Compound; Symmetry; System; Functional; Remark; E_form [eV/atom]; experiment
Pb2SrB3P3O15; C2; -; HSE06; -; -2.45; -
SrAl2TiO6; C2/c; -; AM05; doubtful: it includes the strain energy of another functional's geometry; -3.03; -
In2AlGaMg2O8; Cm; -; r²SCAN; -; -2.44; -
WMo2ReSe8; Pm; sheet, 1 layer; TM; doubtful: it includes the strain energy of another functional's geometry; -0.50; -
NiPt4V5; P4/mmm; -; HSE06; doubtful: it includes the strain energy of another functional's geometry; -0.53; -
InB4N4P; R3m; -; r2SCAN+SOC; -; -0.22; -
Ba3SiS4O; R3m; -; r²SCAN; -; -2.18; -
IrPd2Te6; P-31m; -; r²SCAN; -; -0.35; -
VHf6CN6; I4/mmm; -; r²SCAN; -; -1.67; -
SrMg2PtSi; I4mm; -; PET-OMat-S (machine-learned potential); -; -0.60; -
chalcopyrite copper gallium ditelluride; -; -; PBEsol; -; -0.24; formation enthalpy = -168.2 kJ/mol
InBiSb2Te6; Pm; atomically thin sheet, 1 layer; rev-vdW-DF2; -; -0.11; -